Computed values

V6NiIr [Pm-3] was studied in DFT-r2SCAN, where its optical absorption per unit volume of a small spherical particle in water between 400 and 700 nm equals 10 μm²/μm³ and its optical absorption per unit volume of a small spherical particle in water between 700 and 1350 nm equals 2.4 μm²/μm³.
MgAu8Ge2 [C2/m] was studied in DFT-r2SCAN, where its optical absorption per unit volume of a small spherical particle in water between 400 and 700 nm equals 16 μm²/μm³ and its optical absorption per unit volume of a small spherical particle in water between 700 and 1350 nm equals 2.6 μm²/μm³.
Sr2PdPt3As4 [P-4m2] was studied in DFT-r2SCAN, where its optical absorption per unit volume of a small spherical particle in water between 400 and 700 nm equals 26 μm²/μm³ and its optical absorption per unit volume of a small spherical particle in water between 700 and 1350 nm equals 5.9 μm²/μm³.
MgCuAl [Fmmm] was studied in DFT-r2SCAN, where its optical absorption per unit volume of a small spherical particle in water between 400 and 700 nm equals 9.7 μm²/μm³ and its optical absorption per unit volume of a small spherical particle in water between 700 and 1350 nm equals 3.0 μm²/μm³.
Within DFT-r2SCAN, Zr2Zn3Al3 [Pmmm] is found to have an optical absorption per unit volume of a small spherical particle in water between 400 and 700 nm of 12 μm²/μm³ and an optical absorption per unit volume of a small spherical particle in water between 700 and 1350 nm of 7.4 μm²/μm³.
Within DFT-r2SCAN, ZrIrCu4 [F-43m] is found to have an optical absorption per unit volume of a small spherical particle in water between 400 and 700 nm of 9.8 μm²/μm³ and an optical absorption per unit volume of a small spherical particle in water between 700 and 1350 nm of 5.3 μm²/μm³.
Within r²SCAN+rVV10, AuAsTe [Ima2] is found to have an optical absorption per unit volume of a small spherical particle in water between 400 and 700 nm of 13 μm²/μm³ and an optical absorption per unit volume of a small spherical particle in water between 700 and 1350 nm of 3.9 μm²/μm³.
Within DFT-r2SCAN, NbPt3Zn2 [P4/mmm] is found to have an optical absorption per unit volume of a small spherical particle in water between 400 and 700 nm of 16 μm²/μm³ and an optical absorption per unit volume of a small spherical particle in water between 700 and 1350 nm of 4.3 μm²/μm³.
Within DFT-r2SCAN, Y5Ru4Rh [P4/mmm] is found to have an optical absorption per unit volume of a small spherical particle in water between 400 and 700 nm of 20 μm²/μm³ and an optical absorption per unit volume of a small spherical particle in water between 700 and 1350 nm of 8.2 μm²/μm³.
Within DFT-r2SCAN, TiIr6Zn5 [Cmmm] is found to have an optical absorption per unit volume of a small spherical particle in water between 400 and 700 nm of 12 μm²/μm³ and an optical absorption per unit volume of a small spherical particle in water between 700 and 1350 nm of 7.9 μm²/μm³.
Within DFT-r2SCAN, dysprosium monosulfide (DyS) [Fm-3m] is found to have an optical absorption per unit volume of a small spherical particle in water between 400 and 700 nm of 70 μm²/μm³ and an optical absorption per unit volume of a small spherical particle in water between 700 and 1350 nm of 1.7 μm²/μm³.
Within DFT-r2SCAN, HfZr3O [Pm-3m] is found to have an optical absorption per unit volume of a small spherical particle in water between 400 and 700 nm of 13 μm²/μm³ and an optical absorption per unit volume of a small spherical particle in water between 700 and 1350 nm of 4.7 μm²/μm³.
Co2NbIn [Fm-3m] was studied in DFT-r2SCAN, where its optical absorption per unit volume of a small spherical particle in water between 400 and 700 nm equals 7.8 μm²/μm³ and its optical absorption per unit volume of a small spherical particle in water between 700 and 1350 nm equals 1.8 μm²/μm³.
Within DFT-r2SCAN, BaNi2In3 [Cmcm] is found to have an optical absorption per unit volume of a small spherical particle in water between 400 and 700 nm of 18 μm²/μm³ and an optical absorption per unit volume of a small spherical particle in water between 700 and 1350 nm of 6.6 μm²/μm³.
MgAu5Zn6 [Immm] was studied in DFT-r2SCAN, where its optical absorption per unit volume of a small spherical particle in water between 400 and 700 nm equals 13 μm²/μm³ and its optical absorption per unit volume of a small spherical particle in water between 700 and 1350 nm equals 2.3 μm²/μm³.
MoFe3 [P4/mmm] was studied in DFT-r2SCAN, where its optical absorption per unit volume of a small spherical particle in water between 400 and 700 nm equals 11 μm²/μm³ and its optical absorption per unit volume of a small spherical particle in water between 700 and 1350 nm equals 4.1 μm²/μm³.